Simulation summary

Formula  Space group  Theory  Largest lasting moment of a d shell in the paramagnet [μB]  Largest instantaneous moment of a d shell [μB]  Mass enhancement of the quasiparticles
B2 iron monosilicide  -  PBEsol+DMFT  0.108  1.552  1.282
CaRu2P2  I4/mmm  PBEsol+DMFT  0.034  1.413  1.073